DFT results

Calculations on P on Ru's site in Ru in P63/mmc with LAK + defect scattering theory yield a residual resistivity in the dilute limit (averaged over directions) of 8.46 μΩ cm per at.%.